Calculated properties

* CdHg3ZnTe5 [Imm2], (100) surface, 9.1 Å film: HSE06 average nearest-neighbour interatomic distance 2.732 Å, z_max − z_min of the slab's atomic positions 7.556 Å, shortest nearest-neighbor distance 2.620 Å
* Ti4FeNi, (110) film, about 8 Å thick, with Cr for the outermost Fe: PBEsol average nearest-neighbour interatomic distance 2.461 Å, geometric thickness (center to center of the outermost atoms) 6.275 Å, distance from a substituent to the closest unsubstituted atom of the slab 2.465 Å
* (10-10) NaRb2P surface [P6_3/mmc], 18.2 Å film: r²SCAN average nearest-neighbour interatomic distance 3.116 Å, z_max − z_min of the slab's atomic positions 18.24 Å, shortest nearest-neighbor distance 2.655 Å
* (100) yttrium tantalate surface [Pmn2_1], 5.3 Å film: HSE06 average nearest-neighbour interatomic distance 1.905 Å, z_max − z_min of the slab's atomic positions 5.207 Å, shortest nearest-neighbor distance 1.757 Å